## rhombohedral Ca$_{3}$Pt$_{8}$Ga intermetallic (R3m)
r2SCAN results
nearest neighbours (Pt–Pt): 2.66 Å
nearest neighbours (Pt–Ga): 2.69 Å
nearest neighbours (Ca–Pt): 3.01 Å

## monoclinic Rh$_{3}$Ir$_{2}$ intermetallic (P2$_{1}$/m)
r2SCAN results
nearest neighbours (Ir–Ir): 2.68 Å
nearest neighbours (Rh–Ir): 2.68 Å
nearest neighbours (Rh–Rh): 2.68 Å

## trigonal KNaPaI$_{6}$ (potassium sodium protactinium iodide) (P$\bar{3}$1c)
r2SCAN+rVV10 results
nearest neighbours (Pa–I): 3.04 Å
nearest neighbours (Na–I): 3.17 Å
nearest neighbours (K–I): 3.44 Å

## rhombohedral Ni$_{3}$Te$_{4}$ (nickel telluride) (R$\bar{3}$m)
r2SCAN+rVV10 results
nearest neighbours (Ni–Ni): 2.46 Å
nearest neighbours (Ni–Te): 2.49 Å

## trigonal LiKSeF$_{6}$ (P312)
r2SCAN results
nearest neighbours (Se–F): 1.95 Å
nearest neighbours (Li–F): 2.03 Å
nearest neighbours (K–F): 2.66 Å

## trigonal RbPbMn$_{2}$Cl$_{8}$ (rubidium lead manganese chloride) (P$\bar{3}$)
r2SCAN+U+rVV10 results
nearest neighbours (Mn–Cl): 2.28 Å
nearest neighbours (Pb–Cl): 2.74 Å
nearest neighbours (Rb–Cl): 3.69 Å

## monoclinic AgMnInTe$_{3}$ (silver manganese indium telluride) (Cm)
r2SCAN+rVV10 results
nearest neighbours (Mn–Te): 2.68 Å
nearest neighbours (Ag–Te): 2.76 Å
nearest neighbours (In–Te): 2.76 Å

## rhombohedral Sc$_{4}$MgGa$_{3}$ intermetallic (R$\bar{3}$m)
r2SCAN results
nearest neighbours (Sc–Ga): 2.78 Å
nearest neighbours (Sc–Mg): 2.99 Å

## K3La2ThS6 (C2/m)
r2SCAN+rVV10 results
nearest neighbours (Th–S): 2.81 Å
nearest neighbours (La–S): 2.89 Å
nearest neighbours (K–S): 3.17 Å

## Sc6Co2Pd (Immm)
r2SCAN results
nearest neighbours (Co–Co): 2.13 Å
nearest neighbours (Sc–Co): 2.51 Å
nearest neighbours (Sc–Pd): 2.80 Å

## monoclinic Hf$_{3}$ZnAl$_{3}$ intermetallic (C2/m)
r2SCAN results
nearest neighbours (Zn–Al): 2.50 Å
nearest neighbours (Al–Al): 2.58 Å
nearest neighbours (Hf–Zn): 2.81 Å
nearest neighbours (Hf–Al): 2.83 Å

## triclinic C$_{9}$H$_{7}$FO (P$\bar{1}$)
r2SCAN+rVV10 results
nearest neighbours (C–H): 1.08 Å
nearest neighbours (C–O): 1.22 Å
nearest neighbours (C–F): 1.35 Å
nearest neighbours (C–C): 1.38 Å

## cubic MgZn$_{4}$Al intermetallic (F$\bar{4}$3m)
r2SCAN results
nearest neighbours (Zn–Zn): 2.55 Å
nearest neighbours (Mg–Zn): 2.99 Å
nearest neighbours (Zn–Al): 2.99 Å

## Ni2Rh6Ga (C2/c)
r2SCAN results
nearest neighbours (Ni–Rh): 2.60 Å
nearest neighbours (Rh–Ga): 2.64 Å

## hexagonal LaC$_{8}$ (lanthanum carbide) (P6/mmm)
r2SCAN results
nearest neighbours (C–C): 1.43 Å
nearest neighbours (La–C): 2.77 Å

## cubic NiGaAs (nickel gallium arsenide) (F$\bar{4}$3m)
r2SCAN results
nearest neighbours (Ni–As): 2.46 Å
nearest neighbours (Ni–Ga): 2.46 Å

## cubic YbRhF$_{6}$ (ytterbium rhodium fluoride) (Fm$\bar{3}$m)
r2SCAN results
nearest neighbours (Rh–F): 1.97 Å
nearest neighbours (Yb–F): 2.13 Å

## Rh8Pt2Sn (C2/m)
r2SCAN results
nearest neighbours (Rh–Rh): 2.66 Å
nearest neighbours (Rh–Pt): 2.69 Å
nearest neighbours (Rh–Sn): 2.74 Å

## triclinic TlSrFe$_{2}$Br$_{8}$ (thallium strontium iron bromide) (P1)
r2SCAN+U+rVV10 results
nearest neighbours (Fe–Br): 2.32 Å
nearest neighbours (Sr–Br): 2.98 Å
nearest neighbours (Tl–Br): 3.32 Å

## rhombohedral Sr$_{2}$HgOsO$_{6}$ (strontium mercury osmium oxide) (R3)
r2SCAN results
nearest neighbours (Os–O): 1.85 Å
nearest neighbours (Hg–O): 2.20 Å
nearest neighbours (Sr–O): 2.44 Å

## monoclinic Ac$_{2}$CaB$_{10}$O$_{19}$ (C2)
r2SCAN results
nearest neighbours (B–O): 1.33 Å
nearest neighbours (Ac–O): 2.36 Å
nearest neighbours (Ca–O): 2.38 Å

## monoclinic K$_{3}$Ca$_{2}$PaS$_{6}$ (potassium calcium protactinium sulfide) (C2/m)
r2SCAN+rVV10 results
nearest neighbours (Pa–S): 2.67 Å
nearest neighbours (Ca–S): 2.84 Å
nearest neighbours (K–S): 3.13 Å

## orthorhombic YZrRh intermetallic (Pmmn)
r2SCAN results
nearest neighbours (Zr–Rh): 2.59 Å
nearest neighbours (Y–Rh): 2.81 Å

## orthorhombic Zr$_{2}$TiRh$_{2}$In$_{3}$ intermetallic (Amm2)
r2SCAN results
nearest neighbours (Ti–Rh): 2.69 Å
nearest neighbours (Zr–Rh): 2.76 Å
nearest neighbours (Rh–In): 2.85 Å